Crystal; Symmetry; Functional; Remark; Energy of formation [eV/atom]
CrMn2Ni; P4/mmm; optB88-vdW; doubtful: it includes the strain energy of another functional's geometry; 0.0
Co4Ca2Ge3P; P4mm; r2SCAN; -; -0.5